CsKLi2Sn2S4 (Cm); r2SCAN meta-GGA; average bond length from K to its 8 closest atoms: 3.465 Å; average bond length from Cs to its 8 closest atoms: 3.678 Å
KNaN2Cl (No. 12); r2SCAN meta-GGA; average bond length from K to its 8 closest atoms: 2.950 Å; average bond length from Na to its 8 closest atoms: 2.786 Å